With DFT-HSE06, we obtain for the monoclinic AgGaSeS(1 1 $\bar{1}$) surface (Cc) (Ag termination above S, from the bulk band edges) an EA of 4.29 eV.
With DFT-HSE06, we obtain for the orthorhombic Sn(SCN)F(0 1 1) surface (Pnma) (Sn termination above NF, from the bulk band edges) an EA of 2.24 eV.
With DFT-r2SCAN, we obtain for the orthorhombic YCuS$_{2}$(1 0 0) surface (Pnma) (S termination above Y, from the bulk band edges) an EA of 3.69 eV.
With DFT-HSE06, we obtain for the triclinic UV$_{3}$O$_{10}$(0 0 1) surface (P$\bar{1}$) (O termination above O, from the bulk band edges) an EA of 6.55 eV.
With r²SCAN+rVV10, we obtain for the orthorhombic Ba$_{4}$Sb$_{2}$SiSe$_{11}$(0 1 0) surface (Cmc2$_{1}$) (Si termination above 2 Se and Se, from the bulk band edges) an EA of 4.05 eV.
Calculations on the (001) surface of Hf2Pt2InSb (I-42d) (ending in Hf2InSb over 2 Pt, from the bulk band edges) with DFT-HSE06 yield an EA of 3.33 eV.
Calculations on the (001) surface of SrTaF7 (P21/m) (ending in half a plane of F over half a plane of F and TaF2, from the bulk band edges) with DFT-HSE06 yield an EA of 3.48 eV.
Calculations on the monoclinic Bi$_{3}$AsS$_{6}$(1 0 $\bar{1}$) surface (P2$_{1}$/m) (S termination above Bi, from the bulk band edges) with DFT-HSE06 yield an EA of 4.84 eV.
With r²SCAN+rVV10, we obtain for the cubic Rb$_{2}$TiBr$_{6}$(3 3 1) surface (Fm$\bar{3}$m) (2 Br (out of RbBr$_{3}$) termination above RbBr (out of RbBr$_{3}$) and Ti, from the bulk band edges) an EA of 4.92 eV.
Calculations on the tetragonal Pb$_{4}$ZrTi$_{3}$O$_{12}$(1 1 0) surface (I4mm) (a half-occupied layer of O termination above Pb$_{2}$ZrTiO$_{2}$, from the bulk band edges) with DFT-HSE06 yield an EA of 2.46 eV.
With DFT-r2SCAN, we obtain for the monoclinic Sr$_{3}$WO$_{6}$(1 1 0) surface (C2/m) (a half-occupied layer of Sr termination above O, from the bulk band edges) an EA of 0.33 eV.
Calculations on the triclinic ZnGa$_{2}$SeS$_{3}$(2 0 1) surface (P1) (ZnGa$_{2}$SeS$_{3}$ termination above ZnGa$_{2}$SeS$_{3}$, from the bulk band edges) with DFT-HSE06 yield an EA of 3.81 eV.
Calculations on the tetragonal Ti$_{2}$Pt$_{2}$AlSb(1 1 2) surface (I$\bar{4}$2d) (AlSb termination above Pt, from the bulk band edges) with DFT-r2SCAN yield an EA of 4.08 eV.
Calculations on the monoclinic K$_{3}$GaTe$_{3}$(0 1 0) surface (P2$_{1}$/c) (KTe termination above KTe and K, from the bulk band edges) with r²SCAN+rVV10 yield an EA of 2.72 eV.
With DFT-HSE06, we obtain for the orthorhombic perovskite SrZrO$_{3}$(0 0 1) surface (Pnma) (2 O termination above O, from the bulk band edges) an EA of 1.66 eV.
Calculations on the rhombohedral Ba$_{3}$Mn$_{2}$PtO$_{9}$(10$\bar{1}$1) surface (R$\bar{3}$m) (Ba termination above O, from the bulk band edges) with r²SCAN+U yield an EA of 2.96 eV.
With DFT-r2SCAN, we obtain for the rhombohedral Bi$_{6}$TeO$_{12}$(11$\bar{2}$0) surface (R$\bar{3}$) (Bi termination above O and O, from the bulk band edges) an EA of 2.25 eV.
With r²SCAN+rVV10, we obtain for the beta′-As$_{2}$Te$_{3}$(0 0 1) surface (8 Te termination above As, from the bulk band edges) an EA of 4.39 eV.
Calculations on the (010) surface of La2ScAlS6 (P21/c) (ending in S over S and La, from the bulk band edges) with DFT-r2SCAN yield an EA of 4.09 eV.
With DFT-HSE06, we obtain for the (101) surface of Ag2GaBSe4 (I-4) (ending in Ag over Se and Ag, from the bulk band edges) an EA of 3.63 eV.
Calculations on the monoclinic CaY$_{2}$Te$_{2}$Se$_{2}$(1 0 $\bar{1}$) surface (P2/m) (a half-occupied layer of YSe$_{2}$ termination above Te, from the bulk band edges) with DFT-HSE06 yield an EA of 4.39 eV.
Calculations on the tetragonal Cu$_{2}$BeSiSe$_{4}$(0 0 1) surface (I$\bar{4}$2m) (a half-occupied layer of Cu termination above 2 Se, from the bulk band edges) with DFT-r2SCAN yield an EA of 3.41 eV.
With DFT-r2SCAN, we obtain for the chalcopyrite-type LiPN$_{2}$(1 1 0) surface (N termination above LiP, from the bulk band edges) an EA of 2.47 eV.
Calculations on the (010) surface of Ag2CdGeS4 (Pmn21) (ending in Ag2S2 over GeS, from the bulk band edges) with DFT-r2SCAN yield an EA of 4.60 eV.
With DFT-r2SCAN, we obtain for the orthorhombic Ca$_{3}$Ga$_{4}$O$_{9}$(1 1 0) surface (Cmm2) (a half-occupied layer of O termination above Ga, from the bulk band edges) an EA of 3.44 eV.
Calculations on the monoclinic MnF$_{3}$(1 0 0) surface (C2/c) (a half-occupied layer of F termination above F and Mn, from the bulk band edges) with r²SCAN+U yield an EA of 7.29 eV.
With r²SCAN+U, we obtain for the monoclinic Y$_{2}$MgVO$_{6}$(0 0 1) surface (P2$_{1}$/c) (0.5 O (out of 2 O) termination above Y$_{2}$O$_{2}$, 2 O, MgV, 2 O, Y$_{2}$O$_{2}$, 2 O and MgV, from the bulk band edges) an EA of 3.51 eV.
Calculations on the (110) surface of Sr2GaSbO6 (Fm-3m) (ending in half a plane of O over Sr2GaSbO2, from the bulk band edges) with DFT-HSE06 yield an EA of 4.90 eV.
Calculations on the orthorhombic La$_{3}$GaO$_{6}$(1 1 0) surface (Cmc2$_{1}$) (O termination above La, O and Ga, from the bulk band edges) with DFT-HSE06 yield an EA of 0.23 eV.
With DFT-r2SCAN, we obtain for the monoclinic Sr$_{3}$B$_{2}$S$_{6}$(0 0 1) surface (C2/c) (S termination above Sr, from the bulk band edges) an EA of 2.27 eV.
With DFT-r2SCAN, we obtain for the (210) surface of orthorhombic Y2TiO5 (Pnma) (ending in 4 O over O, from the bulk band edges) an EA of 2.70 eV.
Calculations on the tetragonal Ba$_{3}$Cu$_{3}$Sc$_{4}$O$_{12}$(1 0 0) surface (I4/mcm) (2 O termination above Cu, from the bulk band edges) with DFT-HSE06 yield an EA of 4.02 eV.